First-principles data

Task: estimate the DFT-r2SCAN result for Zr3SiO8 (I-42m).
Answer: separation between the self-trapped electron level and the bottom of the conduction band 1.38 eV, stabilization energy due to electron self-trapping 0.57 eV and electron self-trapping energy at a metal or metalloid site 0.57 eV

Q: What does DFT-r2SCAN give for scheelite-type BaMoO4 (I41/a)?
A: The separation between the self-trapped electron level and the bottom of the conduction band is 1.95 eV, the stabilization energy due to electron self-trapping is 0.88 eV and the electron self-trapping energy at a metal or metalloid site is 0.88 eV.

Q: What does DFT-r2SCAN give for potassium ditungstate (K2W2O7) (P2_1/c)?
A: The separation between the self-trapped electron level and the bottom of the conduction band is 1.38 eV and the stabilization energy due to electron self-trapping is 0.43 eV.

Q: What does DFT-r2SCAN give for TiBi2O5 (Cmc2_1)?
A: The separation between the self-trapped electron level and the bottom of the conduction band is 0.89 eV, the stabilization energy due to electron self-trapping is 0.14 eV and the Ti-site electron polaron level below the conduction band edge is 0.89 eV.